Computed values

gaseous Fe(CO)3(NCMe), name: (acetonitrile)tricarbonyliron by B2GP-PLYP-D3(BJ)//ωB97X-D3(BJ) (remark: not checked against measurements; spin-contaminated; the ion may have a lower form; this method's vertical and adiabatic electronic energies are in an impossible order, so at least one is poor) -> AEA (anion rearranges) 1.45 eV
gaseous AuBr2, name: gold dibromide by ωB97M-V//ωB97X-D3(BJ) -> AEA 4.43 eV
gaseous BCl(PH3), name: chloro(phosphine)boron by B2GP-PLYP-D3(BJ)//ωB97X-D3(BJ) (remark: not checked against measurements; a ground state's spin is unsure; the neutral has a lower form; this method's vertical and adiabatic electronic energies are in an impossible order, so at least one is poor) -> AEA (anion rearranges) 3.11 eV
gaseous Pd(Me-amd), name: (N,N'-dimethylacetamidinato)palladium by ωB97M-V//ωB97X-D3(BJ) (remark: not checked against measurements) -> AEA (anion rearranges) 1.21 eV
gaseous Ga(Me-amd)2, name: bis(N,N'-dimethylacetamidinato)gallium by ωB97M-V//ωB97X-D3(BJ) (remark: not checked against measurements) -> AEA (anion rearranges) 1.36 eV
gaseous MnCp(CO)2(CNMe), name: dicarbonyl(cyclopentadienyl)(methyl isocyanide)manganese by ωB97M-V//ωB97X-D3(BJ) (remark: not checked against measurements; the ion is at best metastable; a dipole-bound anion wouldn't show in this basis) -> AEA -0.23 eV
gaseous MnCp(CO)2(NCMe), name: (acetonitrile)dicarbonyl(cyclopentadienyl)manganese by ωB97M-V//ωB97X-D3(BJ) (remark: not checked against measurements; the double hybrid and the other functionals disagree; the ion may have a lower form) -> adiabatic electron affinity (anion is a weakly bound complex of fragments) 0.67 eV
gaseous GaCl(NiPr2), name: chloro(diisopropylamido)gallium by ωB97M-V//ωB97X-D3(BJ) (remark: not checked against measurements) -> AEA 2.32 eV
gaseous Sc(OAc)3, name: tris(acetato)scandium by r2SCAN-D4//ωB97X-D3(BJ) (remark: not checked against measurements; the ion is at best metastable) -> AEA -0.04 eV, vertical detachment energy of the anion 1.58 eV
gaseous FeF2(CO)3, name: tricarbonyldifluoroiron by r2SCAN-D4//ωB97X-D3(BJ) (remark: not checked against measurements; a ground state's spin is unsure; this method's vertical and adiabatic electronic energies are in an impossible order, so at least one is poor) -> AEA 3.27 eV, vertical detachment energy of the anion 3.25 eV
gaseous TePh2, name: diphenyltellurium by ωB97M-V//ωB97X-D3(BJ) (remark: not checked against measurements; the ion is at best metastable) -> AEA -0.05 eV, vertical detachment energy of the anion 1.38 eV
gaseous TiH3, name: titanium trihydride by CCSD(T)//ωB97X-D3(BJ) -> AEA 1.11 eV
gaseous Mg(EtCp)(NH2), name: amido(ethylcyclopentadienyl)magnesium by CCSD(T)//ωB97X-D3(BJ) (remark: not checked against measurements; the ion is at best metastable) -> AEA 0.00 eV, vertical detachment energy of the anion 0.58 eV
gaseous ZrF3(PH3), name: trifluoro(phosphine)zirconium by ωB97M-V//ωB97X-D3(BJ) (remark: not checked against measurements) -> adiabatic electron affinity (anion is a weakly bound complex of fragments) 0.77 eV
gaseous Ru(OMe)3, name: trimethoxoruthenium by CCSD(T)//ωB97X-D3(BJ) (remark: not checked against measurements; a ground state's spin is unsure) -> AEA 1.30 eV, vertical detachment energy of the anion 1.85 eV
gaseous SiCl2(PMe3), name: dichloro(trimethylphosphine)silicon by B2GP-PLYP-D3(BJ)//ωB97X-D3(BJ) (remark: not checked against measurements) -> adiabatic electron affinity (anion is a weakly bound complex of fragments) 0.30 eV, anion VDE (anion is a weakly bound complex of fragments) 1.65 eV
gaseous SiCpH2, name: (cyclopentadienyl)dihydridosilicon by CCSD(T)//ωB97X-D3(BJ) (remark: not checked against measurements) -> AEA 1.61 eV, vertical detachment energy of the anion 2.35 eV
gaseous TiCl4(PH3), name: tetrachloro(phosphine)titanium by r2SCAN-D4//ωB97X-D3(BJ) (remark: not checked against measurements) -> adiabatic electron affinity (anion is a weakly bound complex of fragments) 2.42 eV, anion VDE (anion is a weakly bound complex of fragments) 2.87 eV
gaseous W(CO)4, name: tetracarbonyltungsten by ωB97M-V//ωB97X-D3(BJ) -> AEA 1.85 eV
gaseous TeMePh, name: methyl(phenyl)tellurium by r2SCAN-D4//ωB97X-D3(BJ) (remark: not checked against measurements; the ion is at best metastable) -> adiabatic electron affinity (anion is a weakly bound complex of fragments) 0.17 eV, anion VDE (anion is a weakly bound complex of fragments) 2.14 eV
gaseous Zr(SiMe3)(OMe)3, name: trimethoxo(trimethylsilyl)zirconium by PBE0-D3(BJ)//ωB97X-D3(BJ) (remark: not checked against measurements; the ion is at best metastable; a dipole-bound anion wouldn't show in this basis) -> AEA -0.04 eV
gaseous Ru(CO)4(NCMe), name: (acetonitrile)tetracarbonylruthenium by PBE0-D3(BJ)//ωB97X-D3(BJ) (remark: not checked against measurements; the ion may have a lower form) -> adiabatic electron affinity (anion is a weakly bound complex of fragments) 1.46 eV
gaseous GaMe3(thf), name: trimethyl(tetrahydrofuran)gallium by ωB97M-V//ωB97X-D3(BJ) (remark: not checked against measurements; the ion is at best metastable; a dipole-bound anion wouldn't show in this basis) -> adiabatic electron affinity (anion is a weakly bound complex of fragments) -0.57 eV
gaseous Sb(NHMe)3, name: tris(methylamido)antimony by r2SCAN-D4//ωB97X-D3(BJ) (remark: not checked against measurements; the ion is at best metastable) -> AEA -0.18 eV, vertical detachment energy of the anion 0.75 eV
gaseous In(OH)(Me-amd), name: (N,N'-dimethylacetamidinato)(hydroxo)indium by ωB97M-V//ωB97X-D3(BJ) (remark: not checked against measurements) -> AEA 1.77 eV
gaseous Rh(NH2)2, name: diamidorhodium by CCSD(T)//ωB97X-D3(BJ) (remark: not checked against measurements; a ground state's spin is unsure; this method's vertical and adiabatic electronic energies are in an impossible order, so at least one is poor) -> AEA 1.30 eV
gaseous Hf(NHtBu)(OMe)3, name: (tert-butylamido)trimethoxohafnium by PBE0-D3(BJ)//ωB97X-D3(BJ) (remark: not checked against measurements; the ion is at best metastable) -> AEA -0.53 eV, vertical detachment energy of the anion 0.41 eV
gaseous AuCl3, name: gold trichloride by ωB97M-V//ωB97X-D3(BJ) -> AEA 4.61 eV
gaseous WI6, name: tungsten hexaiodide by CCSD(T)//ωB97X-D3(BJ) (remark: not checked against measurements; the neutral has a lower form; this method's vertical and adiabatic electronic energies are in an impossible order, so at least one is poor) -> AEA 4.21 eV
gaseous CuClBr, name: bromochlorocopper by B2GP-PLYP-D3(BJ)//ωB97X-D3(BJ) (remark: this method's mean absolute error is over its lab check's limit; the double hybrid and the other functionals disagree) -> AEA 4.94 eV